Simulation summary

HSE06-D3(BJ)//r2SCAN+rVV10 with a ωB97M-V cluster correction gives the etch step (*Si)3Si(OCH3) + HCl(g) → (*Si)2SiCl(OCH3) + *SiH (HCl breaking the Si-Si back bond) on Si(111), with one H on each top Si atom (1.15 nm² cell) (remark: not checked against measurements) a reactant adsorption energy (negative if bound) of -0.30 eV and a ΔE (separated reactants → product) of -0.20 eV.
HSE06-D3(BJ)//r2SCAN+rVV10 gives the reaction O-Co(acac)2* + H2O → O-Co(OH)(acac)* + Hacac (co-reactant's ligand exchange; following O-H* + Co(acac)3 → O-Co(acac)2* + Hacac; the grafted Co is bonded to one O and one OH of the surface) on α-cristobalite SiO2(101) with 4.9 single silanols per nm² (1.63 nm² cell) (remark: not checked against measurements; a structure isn't fully relaxed) an adsorption energy before reaction (negative if bound) of -0.85 eV, a ΔE_rxn from the separated reactants to the separated products of 1.39 eV, an E(separated products, best site found) − E(separated reactants) of 1.17 eV, a ΔE_rxn from the separated reactants to the adsorbed products, prior to desorption of 0.15 eV and a desorption energy of the volatile product of 1.24 eV.
RPBE//r2SCAN+rVV10 predicts that the etch step (*Ge)SiI3 + HCl(g) → *GeH + SiI3Cl(g) (HCl breaking the last Si-Ge back bond) on H/Ge(111) at a coverage of one H on every top-layer Ge atom (1.25 nm² surface cell) (remark: not checked against measurements) has a reactant adsorption energy (negative if bound) of 0.06 eV, a ΔE (separated reactants → separated products) of -0.91 eV, a ΔE (separated reactants → adsorbed products) of -0.70 eV and an E_des of the gaseous product of -0.21 eV.